Compound; Space group; System; Theory; Remark; Result
alpha-quartz SiO2; P3221; P on Si's site next to interstitial F, charge +1, spin 1/2, about C1 symmetry, nucleus: F with 1 Si at 1.64 Å, part of the defect, 3.49 Å from the atom with the most spin; r2SCAN on HSE06 geometries; HSE06, which gave the structure, may spread the hole too far; ∫(ρ↑ − ρ↓) dV over the atom's Voronoi cell 0.012 electrons
Al(Me-amd)Cl adsorbed on Al/Ni-terminated NiAl(110); -; Me-amd: N,N'-dimethylacetamidinate; RPBE//rev-vdW-DF2; the same calculation in rev-vdW-DF2 missed its lab check; ΔEf (vs. Al(s), CH4(g), NH3(g), HCl(g), H2(g)) 2.90 eV